Calculations on hexagonal Hg$_3$TaW$_2$S$_6$ (No. 189) with r2SCAN+rVV10 yield a mean atomic volume of 20 A^3/atom.

Calculations on CaMg5Bi4 (P-3m1) (temperature: 300) with Boltzmann equation in the hybrid HSE06 yield a direction-averaged lattice thermal conductivity κ$_{lat}$ at 300 K from the HSE06 phonon BTE of 1.23 W/(m·K), a HSE06 Boltzmann-transport lattice thermal conductivity κ$_l$ along the poorest-conducting direction at 300 K of 1.21 W/(m·K), a lattice thermal conductivity anisotropy ratio κ$_{max}$/κ$_{min}$ at 300 K (BTE, HSE06) of 1.05, a HSE06-BTE average phonon linewidth normalized by frequency at 300 K of 6.08 % and an off-diagonal share of the lattice thermal conductivity at 300 K in an HSE06 BTE calculation of 10.70 %.

Calculations on orthorhombic HfV$_3$O$_8$ (No. 29) with r2SCAN+U yield a mean atomic volume of 10 A^3/atom.

With DFT-r2SCAN, we obtain for wurtzite GeSi (P63mc) an enthalpy of formation of 0.0 eV per atom.